K2AgEuCl6 [R-3m] / r2SCAN+rVV10 / μ_0M_s 0.23 T / spin polarization of the density of states at the Fermi level 100 %
Hf$_{2}$NbTe [P4/mmm, No. 123] / DFT-r2SCAN / electric field gradient V$_{zz}$ at Hf -12.0 ×10²¹ V/m² / EFG asymmetry parameter η at the Hf site 0.00 / size of the Hf NMR quadrupolar coupling C$_{Q}$ 976 MHz / highest Hf NQR frequency 209 MHz / electric field gradient V$_{zz}$ at Nb 17.0 ×10²¹ V/m² / EFG asymmetry parameter η at the Nb site 0.00